Simulation summary

monoclinic La4GeI5 (C2/m) / r²SCAN+rVV10 / magnetic moment: 0.00 μB per atom
rhombohedral TiSnF6 (R-3) / r²SCAN+rVV10 / magnetic moment: 0.00 μB per atom